Computed values

Crystal	Case	Theory	Remark	EA (adiabatic, anion made up of loosely associated fragments) [eV]
gaseous GaMe3(NH3)	name: amminetrimethylgallium	ωB97M-V//ωB97X-D3(BJ)	not checked against measurements; the ion is at best metastable; a dipole-bound anion wouldn't show in this basis	-0.67